{"formula": "KCu₂Se₂", "sg": "#139", "xc": "r2SCAN+rVV10, with independent particles", "extinction coefficient k of the film at 365 nm": 0.29, "365 nm refractive index (RI) of the film": 2.66}
{"formula": "Cu₅Au₄Al (101̄)", "sg": "#2", "xc": "DFT-r2SCAN", "WF [eV]": 4.76}